Calculated properties

Task: estimate the r2SCAN meta-GGA result for Y2Co3Ga9 (Cmcm, #63) (face: (0 0 1), rich: Ga).
Answer: surface formation energy of the most stable termination of the (001) facet at the upper limit of the gallium chemical potential 1.04 J/m2